First-principles data

rev-vdW-DF2 predicts that cyclo[C(CH2CH3)CHCH(O)CHCH](ad) → C5H4Et(ad) + O(ad) on ruthenium (10-11) (remark: not checked against measurements) has a reaction energy relative to isolated adsorbed species, without coadsorbate interactions of -1.22 eV.
transition-state theory on HSE06-D3(BJ)//r²SCAN+rVV10 gives the reaction N-H* + Hf(OiPr)4 → N-Hf(OiPr)3* + iPrOH (Hf(OiPr)4 = tetraisopropoxohafnium) on a-Si3N4 slab terminated by NH2 (4.3 nm⁻²) and NH (4.3 nm⁻²) (2.33 nm² cell, gas at 10 Pa) (remark: r2SCAN+rVV10 missed its lab check on sticking probabilities; its edge-sharing tetrahedra may be unusually reactive; one patch of a glass that a learned potential made; the slab has a lower form) a log10 of the net rate per site in s⁻¹ at 150 °C, ignoring competing reactions of 3.6, a log10 of the net rate per site in s⁻¹ at 250 °C, ignoring competing reactions of 4.0, a log10 of the net rate per site in s⁻¹ at 350 °C, ignoring competing reactions of 3.6 and a log10 of the net rate per site in s⁻¹ at 450 °C, ignoring competing reactions of 2.5.
DFT (r2SCAN) predicts that Al/Nb-terminated D022 Al3Nb(001) with a flat, clean surface (primitive surface cell) (remark: not checked against measurements) has a proportion of electrons scattered into another band on reflection of 0.00.
PBE0-D3(BJ)//ωB97X-D3(BJ) gives H atom elimination from SbH2Cl upon gas-phase electron capture to leave the SbHCl⁻ anion (remark: not checked against measurements) a thermodynamic energy threshold E_thr at 0 K of 1.02 eV.
rev-vdW-DF2//r²SCAN+rVV10 predicts that the reaction GaCl3 → GaCl2* + Cl* on a-Al2O3 with a surface OH coverage of 7.2 per nm² (1.11 nm² cell) (remark: not checked against measurements; one patch of a glass that a learned potential made; other bonds change too; the slab has a lower form) has a reaction energy with the products still adsorbed, referenced to the separated reactants of -1.54 eV.
LAK on r²SCAN geometries predicts that an O atom (neighbours In at 2.15 Å (which has 4 O), In at 2.16 Å (6 O), Zn at 2.27 Å (5 O), In at 2.29 Å (5 O); 3.55 Å from the defect) at an O vacancy holding one H (charge 0; as H on metal; the missing O was bonded to 2 In and 1 Ga; nearest metals Ga at 1.7 Å, In at 2.6 Å, Ga at 2.9 Å, Zn at 3.2 Å and Ga at 3.5 Å) in reduced-density amorphous InGaZnO4 (ρ = 5.53 g cm⁻³) (remark: a learned potential made the glass; it may ionize in a larger cell; this form is never the stable one in HSE06) has a s-like net spin within the atom's PAW radius of 0.009 electrons and a np↑ − np↓ within the atomic PAW sphere of 0.048 electrons.
r²SCAN-D4//PBE0-D3(BJ) gives the gas-phase reaction CdEt2 → CdHEt + C2H4 (remark: not checked against measurements) a single-step barrier height in enthalpy at 298 K of 196.7 kJ mol⁻¹.
transition-state theory on rev-vdW-DF2//r²SCAN+rVV10 gives butanethiol adsorbed on Mo(110), with half a layer of O in threefold hollows (2×1) (1.12 nm² cell) (remark: not checked against measurements) an Arrhenius parameter Ea of molecular desorption at 250 °C of 1.20 eV, a log10(k_des/s⁻¹) for molecular desorption at 150 °C of 3.5, a log10(k_des/s⁻¹) for molecular desorption at 250 °C of 6.3, a log10(k_des/s⁻¹) for molecular desorption at 350 °C of 8.1 and a log10(k_des/s⁻¹) for molecular desorption at 450 °C of 9.4.
BEEF-vdW + harmonic transition-state theory on rescaled rev-vdW-DF2 geometries and vibrations gives outward diffusion of H at the Cu(111) surface (2.0 H atoms/nm², from its most stable site 2.15 to 4.3 Å deep to that up to 2.15 Å deep, no tunneling) a log₁₀(k/s⁻¹) at 200 °C of 9.0, a log₁₀(k/s⁻¹) at 300 °C of 9.7 and a log₁₀(k/s⁻¹) at 400 °C of 10.1.
ωB97M-V//ωB97X-D3(BJ) gives removal of one neutral fluorine atom from gaseous SF2⁻ to leave SF⁻ (remark: not checked against measurements) an E_diss at 0 K of 3.08 eV.
r²SCAN+rVV10//rev-vdW-DF2 gives an adlayer of NH2 on Si-terminated NbSi2(10-12) (1.53 nm² cell) (remark: not checked against measurements; the surface itself rearranges; at best metastable in rev-vdW-DF2; may be far too high, as forms that rebuild the surface were set aside) an E_form per adsorbate (mean, 14.3 nm⁻², reference states NH3(g), H2(g)) of -0.36 eV.
PBE0-D3(BJ)//ωB97X-D3(BJ) predicts that F atom elimination from GeF4 upon gas-phase electron capture to leave the GeF3⁻ anion (remark: not checked against measurements) has a thermodynamic energy threshold E_thr at 0 K of 1.42 eV.
r²SCAN+rVV10 gives single Rh adatom on a free-standing pristine InSe monolayer (remark: not checked against measurements; a trap on the path costs more to leave) a penetration barrier through the sheet from the landing site of 0.45 eV.
hybrid DFT (HSE06) gives interstitial Ru in monoclinic HfO2 [P21/c] (charge +2, spin 1, about Ci symmetry, nucleus: O with 1 Ru at 2.00 Å and 3 Hf at 2.12 to 2.22 Å, 2.0 Å from the atom with the most spin, mean of 2 alike) (remark: the ground state is unsure) a ¹⁷O A_iso of -2.56 MHz, an anisotropic ¹⁷O hyperfine coupling constant b (A∥ = a + 2b) of -2.70 MHz, a ¹⁷O quadrupole coupling constant of -3.26 MHz, a η_EFG of 0.41, an atomic spin population (Voronoi partitioning) of 0.047 electrons and a spin-up minus spin-down s occupation in the atom's PAW sphere of 0.001 electrons.
DFT-PBEsol gives the bcc Mo(110) / Ti-terminated C49 TiSi2(010) junction (listed from the bottom up, matched at 9:5 surface cells, strained by up to 1.5%, close-packed rows parallel) (remark: the same calculation in r2SCAN missed its lab check; an idealized interface) a Wad of the Mo/TiSi2 interface with Mo below of 4.22 J m-2.
RPBE on rescaled r²SCAN geometries gives a suspended 0.63 nm diameter [001]-oriented nanowire of tungsten silicide [I4/mmm, No. 139] (18 atoms per repeat, as W6Si12, 300 K, current along the wire) (remark: not checked against measurements) a ballistic-limit conductance (chemical potential shift Δμ = -0.2 eV) of 2.67 G₀, a ballistic-limit conductance (chemical potential shift Δμ = -0.1 eV) of 2.45 G₀, a ballistic-limit conductance (chemical potential shift Δμ = +0.1 eV) of 1.82 G₀ and a ballistic-limit conductance (chemical potential shift Δμ = +0.2 eV) of 1.98 G₀.